When the 99 O atoms in amorphous 2:1:1 indium-gallium-zinc oxide (no defects, quench #2) is calculated with LAK on r2SCAN geometries (remark: such values missed their lab check; a learned potential made the glass), the overall mean magnitude of the ¹⁷O NMR quadrupolar coupling C_Q is 3.11 MHz, the ⟨abs(C_Q)⟩ of ¹⁷O over the 42 sites with 3 metal–O bonds each is 4.21 MHz and the ⟨abs(C_Q)⟩ of ¹⁷O over the 57 sites with 4 metal–O bonds each is 2.30 MHz. We ran HSE06 on r2SCAN geometries on the 98 O atoms in amorphous 2:2:1 indium-gallium-zinc oxide (no defects, quench #5) (remark: such values missed their lab check; a learned potential made the glass) and found that its overall mean magnitude of the ¹⁷O NMR quadrupolar coupling C_Q is 3.85 MHz, its ⟨abs(C_Q)⟩ of ¹⁷O over the 54 sites with 3 metal–O bonds each is 4.86 MHz and its ⟨abs(C_Q)⟩ of ¹⁷O over the 44 sites with 4 metal–O bonds each is 2.63 MHz. We ran LAK on r2SCAN geometries on the 96 O atoms in amorphous InGaZnO4 of low density (5.24 g/cm³) (defect-free, quenched sample 1) (remark: such values missed their lab check; a learned potential made the glass) and found that its overall mean magnitude of the ¹⁷O NMR quadrupolar coupling C_Q is 3.83 MHz, its ⟨abs(C_Q)⟩ of ¹⁷O over the 67 sites with 3 metal–O bonds each is 4.40 MHz and its ⟨abs(C_Q)⟩ of ¹⁷O over the 29 sites with 4 metal–O bonds each is 2.51 MHz. We ran r2SCAN with semicore states on the 96 O atoms in amorphous 1:3:2 indium-gallium-zinc oxide (no defects, quench #5) (remark: such values missed their lab check; a learned potential made the glass) and found that its overall mean magnitude of the ¹⁷O NMR quadrupolar coupling C_Q is 4.16 MHz, its ⟨abs(C_Q)⟩ of ¹⁷O over the 65 sites with 3 metal–O bonds each is 4.93 MHz and its ⟨abs(C_Q)⟩ of ¹⁷O over the 30 sites with 4 metal–O bonds each is 2.45 MHz. When the 90 O atoms in amorphous In-Ga-Zn oxide (In:Ga:Zn = 1:1:2) (defect-free, quenched sample 2) is calculated with r2SCAN with semicore states (remark: such values missed their lab check; a learned potential made the glass), the overall mean magnitude of the ¹⁷O NMR quadrupolar coupling C_Q is 3.50 MHz, the ⟨abs(C_Q)⟩ of ¹⁷O over the 41 sites with 3 metal–O bonds each is 4.67 MHz and the ⟨abs(C_Q)⟩ of ¹⁷O over the 49 sites with 4 metal–O bonds each is 2.52 MHz. When the 96 O atoms in amorphous 5:1:3 indium-gallium-zinc oxide (no defects, quench #1) is calculated with LAK on r2SCAN geometries (remark: such values missed their lab check; a learned potential made the glass), the overall mean magnitude of the ¹⁷O NMR quadrupolar coupling C_Q is 2.62 MHz, the ⟨abs(C_Q)⟩ of ¹⁷O over the 23 sites with 3 metal–O bonds each is 3.85 MHz and the ⟨abs(C_Q)⟩ of ¹⁷O over the 73 sites with 4 metal–O bonds each is 2.23 MHz. We ran r²SCAN on the 96 O atoms in amorphous InZnO_x (In/Zn = 2/1) (no defects, quench #1) (remark: such values missed their lab check; a learned potential made the glass) and found that its overall mean magnitude of the ¹⁷O NMR quadrupolar coupling C_Q is 2.73 MHz, its ⟨abs(C_Q)⟩ of ¹⁷O over the 24 sites with 3 metal–O bonds each is 4.34 MHz, its ⟨abs(C_Q)⟩ of ¹⁷O over the 67 sites with 4 metal–O bonds each is 2.24 MHz and its ⟨abs(C_Q)⟩ of ¹⁷O over the 5 sites with 5 metal–O bonds each is 1.56 MHz. When the 99 O atoms in amorphous 1:2:1 indium-gallium-zinc oxide (no defects, quench #4) is calculated with r²SCAN (remark: such values missed their lab check; a learned potential made the glass), the overall mean magnitude of the ¹⁷O NMR quadrupolar coupling C_Q is 4.34 MHz, the ⟨abs(C_Q)⟩ of ¹⁷O over the 65 sites with 3 metal–O bonds each is 5.18 MHz and the ⟨abs(C_Q)⟩ of ¹⁷O over the 33 sites with 4 metal–O bonds each is 2.64 MHz.